{"compound": "gallium monophosphide", "system": "Cu_i defect, charge +1", "method": "PBEsol", "nearest-neighbor Cu–P distance (4 P atoms) [Å]": 2.40, "Cu–P stretching force constant for the 4 nearest P neighbors [eV/Å²]": 2.3, "nearest-neighbor Cu–Ga distance (6 Ga atoms) [Å]": 2.79, "Cu–Ga stretching force constant for the 6 nearest Ga neighbors [eV/Å²]": 1.0}